First-principles data

| crystal | space group | method | result |
|---|---|---|---|
| Pd3Cs2S4 | Fmmm | r2SCAN+rVV10 | n(Cs 5p) per atom summed over filled states 6.0; occupied Cs 5p band center relative to the valence band maximum -8.43 eV; n(Pd 4d) per atom summed over filled states 8.9; occupied Pd 4d band center relative to the valence band maximum -2.50 eV; n(S 3p) per atom summed over filled states 4.7; occupied S 3p band center relative to the valence band maximum -2.92 eV |
| Mg2Cs2S3 | C2/m | r2SCAN+rVV10 | n(Cs 5p) per atom summed over filled states 6.0; occupied Cs 5p band center relative to the valence band maximum -8.12 eV; n(S 3p) per atom summed over filled states 5.4; occupied S 3p band center relative to the valence band maximum -1.62 eV |